Calculated properties

We ran HSE06+D3(BJ) on V_Se near the a-Al2O3/1L-WSe2 interface (at a depth of 1.6 Å in single-layer WSe2 from interface 1) (remark: one site in one model; includes a wider rearrangement of the stack; this method missed its lab check) and found that its E(0/-1) − Ev, 1L-WSe2 is 1.23 eV.
We ran HISS on an O vacancy near the interface of amorphous HfO2 on monolayer WSe2 (at a depth of 5.2 Å in amorphous HfO2 from interface 1, 4-fold coordinated by Hf) (remark: one site in one model; a metastable level in HSE06; a nearby site is lower; a lower state of another sort isn't counted; a lower structure may be missing; the same calculation in HSE06 missed its lab check) and found that its E(+2/+1) − Ev, 1L-WSe2 is 1.40 eV.